| crystal | symmetry | system | functional | remark | result | measured |
|---|---|---|---|---|---|---|
| (100)-oriented ScCoC₂ surface | P4/nmm | slab thickness = 8.3 Å | DFT-PBEsol | - | surface energy per unit area 2.47 J/m^2 | - |
| Ca₂InGa₃Al₄ | P4̄m2 | - | DFT (LDA) | - | DOS within ~0.4 eV of E_F 0.299 states/eV per atom | - |
| Sr3Ni4Sb4 | I-42m | neutral Ni vacancy, 33-atom cell | HISS | - | DOS within ~0.4 eV of E_F 0.347 states/eV per atom | - |
| Zr₂VS₄Te₂ | - | P_Te (next to 2 V and 1 Zr) in a sheet, 1/6 substitution | DFT (r2SCAN) | - | ΔE_sub 1.06 eV | - |
| PtTeCl₂ | P2₁/m | Sb_Pt, 1/8 substitution | B3LYP | doubtful | calculated largest gap near E_F 1.053 eV | - |
| CdSn₂Te₃ | I4/mmm | Bi_Sn, 1/10 substitution | DFT-PBEsol | - | ΔE_sub 0.27 eV | - |
| theta-aluminium oxide | - | - | r2SCAN+D3(BJ)-ATM | - | calculated largest gap near E_F 5.607 eV; calculated energy separation between the highest filled and lowest empty states 5.607 eV | band gap 7.4 eV (θ) |
| HfCuZn | P-6m2 | - | DFT (r2SCAN) | - | atomic volume 15.7 A^3/atom | - |
| (100)-oriented SrAuP surface | Cmc2₁ | slab thickness = 12.0 Å | DFT-PBEsol | - | calculated energy band gap 0.44 eV | - |
| Rh₃Ga₂Al₂ | R3̄m | - | WC | - | calculated energy band gap 0.00 eV | - |
| Mg₃Ag₄Al | I4/mmm | Au_Mg (14-fold site), 6.67% Au substitution | DFT (r2SCAN) | - | a-axis length 4.588 Å; c 13.18 Å; mean dopant–neighbour distance over the 14 closest atoms 3.028 Å; relative change in volume per atom -0.428 % | - |
| (100)-oriented SrPtGa₃ surface | Cmcm | slab thickness = 9.4 Å | r2SCAN+SOC | - | E_vac − E_F 3.87 eV | - |